| Crystal | Case | Functional | Remark | Result |
|---|---|---|---|---|
| antimony-doped o-Hf0.5Zr0.5O2 (Pbcn), dopant content 12.5% of cation sites, compensating oxygen-vacancy content 3.12% of oxygen sites | fully relaxed, single Hf14Zr14Sb4O62 SQS | r2SCAN+rVV10 | - | CN_eff(Sb) 4.9; average bond length of Sb 2.164 angstrom; CN_eff(Hf) 5.7; average bond length of Hf 2.077 angstrom; CN_eff(Zr) 5.7; average bond length of Zr 2.092 angstrom |
| polar orthorhombic (Pca21) Hf0.5Zr0.5O2 with Sb on 6.25% of the cation sites and compensating vacancies on 1.56% of the O sites | fully relaxed, single Hf15Zr15Sb2O63 SQS | r2SCAN+rVV10 | - | CN_eff(Sb) 5.0; average bond length of Sb 2.169 angstrom; CN_eff(Hf) 6.7; average bond length of Hf 2.129 angstrom; CN_eff(Zr) 6.6; average bond length of Zr 2.144 angstrom |
| (Zn, Sb) co-doped anatase TiO2 (1 Zn_Ti + 2 Sb_Ti in 8 f.u.) | most stable arrangement identified, P2 cell fully relaxed at 0 GPa | r2SCAN+rVV10 | not checked against measurements | CN_eff(Sb) 6; maximum atomic displacement of Sb relative to its ideal position 0.01 angstrom; average Zn bond length 2.071 angstrom; minimum first-shell bond length R_min of Zn 2.031 angstrom; CN_eff(Zn) 5.7; maximum atomic displacement of Zn relative to its ideal position 0.00 angstrom |